First-principles data

r2SCAN+rVV10 predicts that a loss peak (mostly the antisymmetric C-H stretch of CH3 bonded to C) in the infrared difference spectrum (after less before, reacting groups only, field normal to the surface, 20 cm-1 line width) of the step ZnEt* → Zn* + Et* (earlier: ZnEt2 dissociates at its bond to Et) on bare Ir(111) (1.0 nm² cell) (remark: not checked against measurements; noisy force constants; the product may have lower forms) has an IR intensity loss per cell (equivalent single line of the same peak height) of 14 km/mol.

r2SCAN+rVV10 gives a loss peak (mostly the O-H stretch of weakly hydrogen-bonded OH bonded to Si; the lower in wavenumber of 2 such) in the infrared difference spectrum (after less before, reacting groups only, field normal to the surface, 20 cm-1 line width) of the step O-H* + HfCp(NMe2)3 → O-Hf(C5H5)(NMe2)2* + HNMe2 on α-cristobalite SiO2(101) with 4.9 single silanols per nm² (1.6 nm² cell) (remark: not checked against measurements; the product may have lower forms) an IR intensity loss per cell (equivalent single line of the same peak height) of 36 km/mol.

r2SCAN+rVV10 gives a loss peak (mostly the rock of CH3 bonded to N) in the infrared difference spectrum (after less before, reacting groups only, field normal to the surface, 20 cm-1 line width) of the step NMe2* + H* → HNMe2 (earlier: HNMe2 dissociates at a bond to H) on pristine Ru(0001) (1.0 nm² cell) (remark: not checked against measurements; the product may have lower forms) an IR intensity loss per cell (equivalent single line of the same peak height) of 3.4 km/mol.